Computed values

We ran r2SCAN on Cu₂TaAl in Cm and found that its density is 10.19 g/cm³, its energy above competing phases is 27 meV/atom and its states at Fermi level is 0.39 per eV per atom.
When Li₂Mn₉GeO₁₂ in P3m1 is calculated with r²SCAN+U, the gain of the lowest order found, collinear or not, over the try's own is 13.6 meV per magnetic atom, the gain of a non-collinear order with the crystal held is 17.3 meV per magnetic atom, the angle between the nearest spins that lie on no one line is 120 °, the gain of a non-collinear order over the lowest collinear one is 13.2 meV per magnetic atom, the gain of a non-coplanar order over the lowest flat or collinear one is 0.0 meV per magnetic atom and the lead of the lowest order, collinear or not, over parallel spins is 157 meV per magnetic atom.
We ran r2SCAN on Hf₂W₂MoTc₂Zn in P4/mmm and found that its density is 13.68 g/cm³, its cohesive energy is 6.26 eV/atom and its states at Fermi level is 0.30 per eV per atom.
When MnWSiS₆ in P-1 is calculated with r²SCAN+rVV10, the energy of formation is -0.7 eV per atom.
We ran r²SCAN+U+rVV10 on Ni₂PdSnO₅ in P1 and found that its density is 7.12 g/cm³, its energy above competing phases is 71 meV/atom and its states at Fermi level is 0.13 per eV per atom.
When B₆P in R-3m is calculated with diffusion Monte Carlo on cohesion (with LDA's fixed nodes), the cohesive energy by diffusion Monte Carlo is 6.00 eV per atom.
We ran r²SCAN+rVV10 on GeSiN2S in P-1 and found that its energy of formation is -0.7 eV per atom.
When CuMgFeO₃ in Cm is calculated with r²SCAN+U, the density is 4.92 g/cm³ and the energy above competing phases is 31 meV/atom.
We ran r2SCAN on WO in P-3m1 and found that its volume is 13 Å³ per atom.
We ran r2SCAN on MgHf₂Ta₂C₂ in R-3m and found that its energy of formation is -0.6 eV per atom.
When Sr₂YbTaO₆ in P2₁/c is calculated with HSE06, the mean altermagnetic splitting in HSE06 is 0.012 eV.
We ran r2SCAN on MnWN₂ in P6₃/mmc and found that its bulk modulus is 275 GPa.
We ran r2SCAN on Y5C3P in Cmcm and found that its energy of formation is -0.8 eV per atom.
We ran r2SCAN on ordered AgIn₀.₅Al₀.₅O₂ in Pc and found that its volume is 14 Å³ per atom.
When CuWO₃ in R-3c is calculated with r2SCAN, the net moment is 0.0 μB per atom.
When La₂FeRhTe₆ in P2₁/c is calculated with r²SCAN+rVV10, the largest atomic moment is 3.28 μB, the magnetisation is 0.00 T, the size of the spin polarisation at Fermi level is 0.00 % and the lead of parallel spins over the best other order is -72 meV per magnetic atom.
We ran HSE06 on Li₄ZnBeO₄ in I-42m and found that its computed least direct gap is 5.84 eV.
When PtSeO₅ in P3 is calculated with r²SCAN+rVV10 (remark: the magnetic order is undecided), the largest atomic moment is 0.57 μB, the magnetisation is 0.04 T and the lead of parallel spins over the best other order is -15 meV per magnetic atom.
We ran r2SCAN on Ga₂RuO₅ in C2/c and found that its density is 6.68 g/cm³, its energy above competing phases is 36 meV/atom, its cohesive energy is 4.99 eV/atom and its states at Fermi level is 0.16 per eV per atom.
We ran r2SCAN on BaPt₃Zn₂P₂ in P-3m1 and found that its density is 9.11 g/cm³, its energy above competing phases is 218 meV/atom, its cohesive energy is 4.25 eV/atom and its states at Fermi level is 0.26 per eV per atom.
We ran HSE06 on NaBaTaTcO6 in F-43m and found that its Young's modulus in HSE06 is 293 GPa, its shear modulus in HSE06 is 117 GPa and its bulk modulus is 198 GPa.
When Cu5SeS4 in P-1 is calculated with r²SCAN+rVV10, the density is 5.08 g/cm³, the energy above competing phases is 6 meV/atom, the cohesive energy is 3.83 eV/atom and the states at Fermi level is 0.55 per eV per atom.
When Tl₂SrAs₂O₇ in C2 is calculated with r2SCAN, the shear modulus is 15 GPa and the Young's modulus is 41 GPa.
When InGeSi in Cmcm is calculated with r2SCAN, the density is 5.16 g/cm³, the cohesive energy is 3.62 eV/atom and the states at Fermi level is 0.17 per eV per atom.